Calculated properties

When Mo₄Se₅STe₂ (P1) is calculated with r2SCAN+D3(BJ), the conduction-band effective mass is 0.64 m_e.
When Sr₂AuAs (R3m) is calculated with LDA (VWN) (remark: doubtful: the gap is so narrow that the bands may be inverted), the conduction-band effective mass is 0.39 m_e.
We ran TASK on ScGa₂AlN₄ (Pmm2) and found that its conduction-band effective mass is 0.32 m_e.
When SrCaBiSbO6 (R3) is calculated with r2SCAN+D4, the conduction-band effective mass is 0.54 m_e.
We ran GGA-PBEsol on Cs₃TlCl₄ (I4/mmm) and found that its conduction-band effective mass is 0.75 m_e.
When PoGa2Te4 (I4/m) is calculated with r²SCAN, the conduction-band effective mass is 0.21 m_e.
We ran AK13 on InAlB2P4 (Pmm2) and found that its conduction-band effective mass is 0.48 m_e.
When Cu2ZrS3 (C2/m) is calculated with GGA-PBEsol, the conduction-band effective mass is 0.79 m_e.
We ran r²SCAN on LiBaScP₂ (I4̄m2) and found that its conduction-band effective mass is 0.46 m_e.
When InGa3Al4As8 (R3m) is calculated with GGA-PBEsol, the conduction-band effective mass is 0.06 m_e.
When Ti2Rh2BiAs (P-4m2) is calculated with LDA (VWN) (remark: doubtful), the conduction-band effective mass is 0.67 m_e.
When cesium orthoborate (Cs₃BO₃) (P6₃/m) is calculated with r²SCAN, the conduction-band effective mass is 0.87 m_e.
We ran r²SCAN on AgCaAsS4 (I-4) and found that its conduction-band effective mass is 0.37 m_e.
When AuTaO₃ (R3̄c) is calculated with LDA+U, the conduction-band effective mass is 0.44 m_e.
When CsK2Tl2H5 (C2/m) is calculated with HSE, the conduction-band effective mass is 0.43 m_e.
When CaCdAl₈O₁₄ (C2) is calculated with HSE, the conduction-band effective mass is 0.45 m_e.
We ran SCAN on LiTaRuSn (F4̄3m) and found that its conduction-band effective mass is 0.42 m_e.
We ran HLE17 on In2AlAs2P (Cm) and found that its conduction-band effective mass is 0.07 m_e.
When Sn₃Cd₂HgTe₆ (P3m1) is calculated with r²SCAN, the conduction-band effective mass is 0.14 m_e.
We ran r²SCAN on AcCuTeO₆ (P312) and found that its conduction-band effective mass is 1.50 m_e.
We ran rSCAN on Rb₃ClBr₂ (P3̄m1) and found that its conduction-band effective mass is 0.40 m_e.
When Ba2Ga4Se3STe4 (Pm) is calculated with r²SCAN, the conduction-band effective mass is 0.36 m_e.
We ran r²SCAN on RbNa₂CuS₂ (I4/mmm) and found that its conduction-band effective mass is 0.39 m_e.
When Rb₂KNbO₄ (I4̄2m) is calculated with r²SCAN, the conduction-band effective mass is 0.61 m_e.
We ran GGA-PBEsol on Ag₂B₂SeS₃ (P1) and found that its conduction-band effective mass is 0.67 m_e.
When Mg₃Cd₂HgS₆ (P3m1) is calculated with vdW-DF, the conduction-band effective mass is 0.20 m_e.
When PbCdSTe (R3m) is calculated with GGA-PBEsol, the conduction-band effective mass is 0.14 m_e.
When Cs₂HgSiSe₄ (I4̄) is calculated with r²SCAN, the conduction-band effective mass is 0.44 m_e.
When Sr₄TiSnO₈ (C2/m) is calculated with SG4 (remark: doubtful), the conduction-band effective mass is 2.19 m_e.
We ran r²SCAN on Li₃AgGe₂O₆ (P2₁) and found that its conduction-band effective mass is 0.45 m_e.
We ran MS2 on ordered W₀.₅Mo₀.₅O₃ (R3m) and found that its conduction-band effective mass is 0.91 m_e.
When B₅P₃AsSb (R3m) is calculated with GFN1-xTB (tight binding), the conduction-band effective mass is 0.43 m_e.